- Ca-Ni-In compound CaNi2In2 [I4/mmm, no. 139], (100) surface, 4.3 Å film: DFT-PBEsol work function 3.6 eV
- AlIn3Ge4O14 [R-3m]: DFT-r2SCAN formation energy from the elements -2.0 eV atom⁻¹
- Si2CN4 [Aea2, no. 41], manganese-for-silicon substitution, 25% Mn: DFT-PBEsol (remark: doubtful: two programs disagree under PBEsol) maximum site-projected spin moment 2.239 μB
- Fe-Ir-Ni compound Fe2Ir5Ni2 [C2/m, no. 12], (110) surface, 10.6 Å film: DFT (LDA) (remark: not the ground state) calculated E_gap 0.0 eV
- BeZn3Se4 (beryllium zinc selenide) [I-42m, no. 121], (100) surface, 11.0 Å film: WC CBM depth below vacuum 4.9 eV
- AuSnSb2 (gold tin antimonide) [Cmmm, no. 65], (100) surface, 11.8 Å film: DFT (LDA) work function 4.2 eV
- uranium antimonide (USb) [Fm-3m, no. 225], (110) surface, 8.6 Å film: DFT (LDA) magnetic moment 1.3 Bohr magnetons per atom
- Mn-Ga compound MnGa [R-3m, no. 166], mercury-for-gallium substitution (site 2 of 3), 1 in 13: PET-OMat-S (machine-learned potential) energy of substitution 1.2 eV
- Y-Sc-Ag-Cu compound YScAgCu [F-43m, no. 216]: DFT (LDA) (remark: doubtful: it includes the strain energy of another functional's geometry) formation energy from the elements -0.2 eV atom⁻¹
- Mn-Pd-Ni compound Mn4Pd3Ni [Fmmm, no. 69]: DFT-r2SCAN cell volume per atom 14 Å3/atom
- Ba-Au-Zn-Al compound Ba2Au3Zn4Al [P-4m2, no. 115], neutral zinc-site vacancy (site 2 of 3), 40-atom cell: DFT-PBEsol density of states within about 0.4 eV of the Fermi energy 0.503 states/eV per atom
- RuPtNi2Al4 [P4mm], (110) surface, 8.5 Å film: SevenNet-l3i5 (machine-learned potential) surface energy 1.6 J/m²
- Ta-Cu compound TaCu [P4/nmm, no. 129], (101) surface, 10.4 Å film: HSE03 (remark: doubtful: it includes the strain energy of another functional's geometry) surface energy 2.4 J/m²
- RbLi2BiCl6 (rubidium lithium bismuth chloride) [R-3, no. 148]: BLYP+D3(BJ) (remark: doubtful: it includes the strain energy of another functional's geometry) formation energy from the elements -1.8 eV atom⁻¹
- Ba-Ca-Zn-Ga compound BaCaZn2Ga2 [P-3m1, no. 164]: DFT-r2SCAN lattice parameter along the a axis 4.578 Å, lattice parameter c 8.009 Å
- Ti-Sc-Al compound Ti9ScAl26 [I4/mmm, no. 139]: DFT-r2SCAN density of states within about 0.4 eV of the Fermi energy 0.473 states/eV per atom
- Ca2Sc2Sb2P [I4/mmm, no. 139], (100) surface, 9.7 Å film: DFT-PBEsol surface energy 0.7 J/m²
- RuWO5 (ruthenium tungsten oxide) [Amm2, no. 38], (110) surface, 5.4 Å film: DFT-r2SCAN IP 6.6 eV
- Ta11Nb [Cmmm]: DFT-HSE06 calculated E_gap 0.0 eV
- Ba-Sr-Ca compound Ba2SrCa [P4mm, no. 99], neutral barium-on-strontium antisite defect, 32-atom cell, from the pure elements: DFT-PBEsol formation enthalpy 0.0 eV
- La-Y-Fe compound LaY2Fe9 [R-3m, no. 166], neutral iron-on-yttrium antisite defect, 36-atom cell, from the pure elements: DFT-r2SCAN (remark: doubtful: it includes the strain energy of another functional's geometry) formation enthalpy -0.2 eV
- Hf-Zr-In compound HfZr5In4 [P4/mmm, no. 123], (110) surface, 6.6 Å film: DFT-HSE06 density of states within about 0.2 eV of the Fermi energy 0.871 states/eV per atom
- Rh3Sn4 [R-3m]: DFT-PBEsol K_0 132 GPa
- Ag2In2GeSe6 [Cc], V substituting for Ge, 1 in 4: DFT-PBEsol energy of substitution -0.4 eV